Simulation summary

With PET-OMat-S (machine-learned potential), we obtain for PbGe₃ (P6₃mc, no. 186) a formation enthalpy of 0.18 eV/atom.
With PBEsol+U, we obtain for Ti₃VO₈ (C222, no. 21) (-3% uniaxial strain along [100]) a total magnetic moment per atom of 0.08 μB per atom.